r2SCAN+SOC run on La3CuN3 (P4/mmm, tetragonal), neutral point defect V_N (next to 1 Cu), 28-atom supercell, referenced to the pure elements finished: ΔEf = 3.02 eV